Computed values

optB88-vdW//rev-vdW-DF2 predicts that CHCHCCC adsorbed on Al/Cu-terminated η2-CuAl(001) (axes b < c < a) (remark: the same calculation in rev-vdW-DF2 missed its lab check) has an E_f (vs. CH4(g), H2(g)) of 7.33 eV.
optB88-vdW//rev-vdW-DF2 predicts that Al(CH3)2 on Al/Ni-terminated NiAl(110) with preadsorbed acac (2.4 nm⁻²) (1.64 nm² cell, acac: acetylacetonate) (remark: the same calculation in rev-vdW-DF2 missed its lab check on clean surfaces) has a formation energy relative to Al(s), CH4(g) and H2(g) of -0.21 eV.